First-principles data

compound  symmetry  functional  spin moment at the Cr site [μB]  experiment
CrF3  R-3c  OFR2  2.31  ordered moment 3 μB (for Cr, 4.2 K)